Calculated properties

Within HSE06, a defect pair of a hafnium atom occupying a zirconium lattice site and an oxygen self-interstitial in m-ZrO2 (charge +1, spin 1/2, about C1 symmetry, nucleus: Hf with 8 O at 2.04 to 2.81 Å, part of the defect, 2.81 Å from the atom with the most spin) (remark: this charge is never the stable one; the isotropic part lacks core polarization) is found to have a principal component of A(¹⁷⁷Hf) with the smallest absolute value of 2.67 MHz, a principal component of A(¹⁷⁷Hf) with the second-largest magnitude of 3.50 MHz and a largest-magnitude principal value of the ¹⁷⁷Hf hyperfine tensor of 9.05 MHz. Within HSE06, a defect pair of a lutetium atom occupying a hafnium lattice site and a scandium atom occupying a hafnium lattice site in monoclinic HfO2 [No. 14] (charge -1, spin 1/2, about C1 symmetry, nucleus: Hf with 7 O at 2.04 to 2.23 Å, 2.2 Å from the atom with the most spin) (remark: this charge is never the stable one; the isotropic part lacks core polarization) is found to have a principal component of A(¹⁷⁷Hf) with the smallest absolute value of -15.4 MHz, a principal component of A(¹⁷⁷Hf) with the second-largest magnitude of -16.3 MHz and a largest-magnitude principal value of the ¹⁷⁷Hf hyperfine tensor of -17.9 MHz. Within HSE06, a defect pair of a tungsten atom occupying a hafnium lattice site and the zirconium vacancy in ordered Hf0.5Zr0.5O2 [No. 7] (polar orthorhombic phase, Hf and Zr in alternate (001) planes, charge -1, spin 1/2, about C1 symmetry, nucleus: Hf with 7 O at 2.01 to 2.29 Å, 4.18 Å from the atom with the most spin) (remark: this charge is never the stable one; the isotropic part lacks core polarization) is found to have a principal component of A(¹⁷⁷Hf) with the smallest absolute value of 14.7 MHz, a principal component of A(¹⁷⁷Hf) with the second-largest magnitude of 14.8 MHz and a largest-magnitude principal value of the ¹⁷⁷Hf hyperfine tensor of 23.2 MHz. Within HSE06, a defect pair of a phosphorus atom occupying a silicon lattice site and a titanium atom occupying a hafnium lattice site in zircon-type HfSiO4 (charge -3, spin 1, about C1 symmetry, nucleus: Hf with 8 O at 2.11 to 2.35 Å, 3.55 Å from the atom with the most spin) (remark: hardly checked against measurements for such a metal; the isotropic part lacks core polarization) is found to have a principal component of A(¹⁷⁷Hf) with the smallest absolute value of 4.56 MHz, a principal component of A(¹⁷⁷Hf) with the second-largest magnitude of 4.84 MHz and a largest-magnitude principal value of the ¹⁷⁷Hf hyperfine tensor of 5.02 MHz. Within HSE06, a defect pair of a fluorine atom occupying an oxygen lattice site and a hafnium atom occupying a silicon lattice site in low quartz (SiO2) (charge 0, spin 1/2, about C1 symmetry, nucleus: Hf with 3 O at 1.91 to 1.92 Å and 1 F at 1.99 Å, part of the defect, 2.94 Å from the atom with the most spin) (remark: this charge is never the stable one; the isotropic part lacks core polarization) is found to have a principal component of A(¹⁷⁷Hf) with the smallest absolute value of 140 MHz, a principal component of A(¹⁷⁷Hf) with the second-largest magnitude of 142 MHz and a largest-magnitude principal value of the ¹⁷⁷Hf hyperfine tensor of 191 MHz.